{"compound": "AsP", "space_group": "P2/m", "system": "freestanding sheet, 1 layer", "method": "optB88-vdW", "E_vac − E_CBM [eV]": 3.9}
{"compound": "HgPSb (11-20) surface", "space_group": "P3m1", "system": "7.7 Å film", "method": "PBEsol", "E_vac − E_CBM [eV]": 4.1}
{"compound": "PbS2Sn (100) surface", "space_group": "Pmmn", "system": "4.1 Å film", "method": "HSE06", "E_vac − E_CBM [eV]": 3.1}
{"compound": "ordered LiBr0.5I0.5 (110) surface", "space_group": "I-42d", "system": "4.3 Å film", "method": "r2SCAN+D4", "E_vac − E_CBM [eV]": 1.7}
{"compound": "AsAu2PSr2 (11-20) surface", "space_group": "P-6m2", "system": "8.8 Å film", "method": "sX-LDA", "E_vac − E_CBM [eV]": 3.3}
{"compound": "Cl6LaNa3 (11-20) surface", "space_group": "R-3", "system": "3.5 Å film", "method": "r2SCAN", "E_vac − E_CBM [eV]": 2.5}
{"compound": "AgFPbSe (100) surface", "space_group": "P4/nmm", "system": "8.2 Å film", "method": "LDA", "E_vac − E_CBM [eV]": 3.9}
{"compound": "Sc2InN3", "space_group": "Cmcm", "system": "(001) surface, 4.5 Å film", "method": "TASK", "E_vac − E_CBM [eV]": 1.3}
{"compound": "CsIn2O2Rb (010) surface", "space_group": "Cm", "system": "3.6 Å film", "method": "r2SCAN+D3(BJ)-ATM", "remark": "doubtful: the cells may differ in a second way, such as a distortion that only some of them made, so their differences needn't come from the stated change", "E_vac − E_CBM [eV]": 1.2}
{"compound": "ordered GaP0.6As0.4 (100) surface", "space_group": "Imm2", "system": "5.9 Å film", "method": "PBEsol", "E_vac − E_CBM [eV]": 5.0}
{"compound": "As2Cd (001) surface", "space_group": "P41212", "system": "20.6 Å film", "method": "r2SCAN", "E_vac − E_CBM [eV]": 3.5}
{"compound": "BaHfS3 (001) surface", "space_group": "Pnma", "system": "3.5 Å film", "method": "SG4", "E_vac − E_CBM [eV]": 3.9}
{"compound": "Ba2Li3N4Nb (001) surface", "space_group": "C2/c", "system": "4.8 Å film", "method": "r2SCAN", "E_vac − E_CBM [eV]": 0.8}
{"compound": "BaIn2Te4", "space_group": "P4/nbm", "system": "(101) surface, 10.9 Å film", "method": "r2SCAN+D4", "E_vac − E_CBM [eV]": 4.1}
{"compound": "CaMg2S3 (10-10) surface", "space_group": "P-3m1", "system": "9.8 Å film", "method": "r2SCAN", "E_vac − E_CBM [eV]": 3.3}
{"compound": "half-Heusler GePdZr (110) surface", "system": "4.3 Å film", "method": "mTASK", "E_vac − E_CBM [eV]": 2.8}